| formula | case | functional | e²qQ/h of ²⁷Al [MHz] | local spin population from Voronoi analysis [electrons] |
|---|---|---|---|---|
| sapphire (Al2O3) | Mo interstitial (Mo_i), charge +1, spin 1/2, about Ci symmetry, nucleus: Al with 6 O at 1.84 to 1.97 Å, 3.69 Å from the atom with the most spin, mean of 2 alike | PBEsol on HSE06 geometries | -2.78 | 0.003 |
| AlN | Hf–vacancy complex (Hf_Al–V_N), charge -1, spin 1/2, about C1 symmetry, nucleus: Al with 3 N at 1.93 to 1.96 Å, 2.84 Å from the atom with the most spin | PBEsol on HSE06 geometries | -5.22 | 0.139 |